- Cu2HgSnTe4 (space group I-42m, no. 121), substitutional Pb on the Cu site, 25% Pb doping: PBEsol+D3(BJ) calculated energy of the lowest unoccupied state relative to the highest occupied state 0.000 eV